DFT results

At the AM05 level, the (101) facet of tetragonal CaZn<sub>5</sub>Zr<sub>4</sub> [P4/mmm, #123] (slab thickness = 6.6 Å) shows an E<sub>vac</sub> − E<sub>F</sub> of 2.90 eV.